| crystal | symmetry | method | calculated energy gap [eV] |
|---|---|---|---|
| PbNbS2 | P3m1 | DFT-r2SCAN | 0.00 |